DFT results

Formula & Space group & System & Method & Result \\
\hline
ordered RuAl0.75In2.25 & P1 & biaxially strained by +2.4% in the (001) plane & DFT-r2SCAN & total energy per atom referenced to zero strain 11.90 meV/atom; average in-plane normal stress (+ tensile, − compressive) 3.587 GPa \\
Cd4 Se1 Te5 Zn2 & P3m1 & biaxially strained by -3% in the (0001) plane & BEEF-vdW & total energy per atom referenced to zero strain 14.02 meV/atom; average in-plane normal stress (+ tensile, − compressive) -2.165 GPa \\
Ga2 S1 Si1 & I-42d & -1% uniaxial deformation along [100] & r2SCAN+D4 & total energy per atom referenced to zero strain 0.462 meV/atom; σ (uniaxial, tension positive) -0.689 GPa \\
Sb4 Se3 & R-3m & -2% uniaxial deformation along [1-100] & DFT (LDA) & total energy per atom referenced to zero strain 1.869 meV/atom; σ (uniaxial, tension positive) -1.089 GPa \\
Be1 Ge1 K2 Te4 & I-4 & biaxially strained by +2% in the (001) plane & PET-OMat-S (machine-learned potential) & total energy per atom referenced to zero strain 3.270 meV/atom; average in-plane normal stress (+ tensile, − compressive) 0.733 GPa \\
ordered Sc0.5Al0.5N & Pmmn & -1.5% uniaxial deformation along [100] & DFT-PBEsol & total energy per atom referenced to zero strain 3.450 meV/atom; σ (uniaxial, tension positive) -7.400 GPa \\
wurtzite InAs & P63mc & +2% uniaxial strain along [11-20] & DFT-r2SCAN & total energy per atom referenced to zero strain 2.676 meV/atom; σ (uniaxial, tension positive) 1.486 GPa \\
SrSnO3 & Imma & +6.75% shear strain between [001] and [100] & DFT-PBEsol & total energy per atom referenced to zero strain 10.42 meV/atom; τ 3.910 GPa \\